| Formula | Symmetry | Case | Method | Remark | Result |
|---|---|---|---|---|---|
| wurtzite GaN | #186 | Be_Ga-Zn_Ga, charge -1, spin 1/2, about C1 symmetry, nucleus: Ga with 4 N at 1.93 to 1.96 Å, 1.96 Å from the atom with the most spin | DFT-HSE06 | the isotropic part lacks core polarization | gallium-69 hyperfine parameter along the principal axis of weakest coupling -90.5 MHz; gallium-69 hyperfine parameter along the principal axis of second-strongest coupling -97.1 MHz; largest-magnitude principal value of the ⁶⁹Ga hyperfine tensor -99.6 MHz |
| alpha-Sb2Te3 | - | Fe_i | DD-RSH-CAM | this charge state isn't settled | r_min(Fe–Te), charge state q = +2 2.88 Å |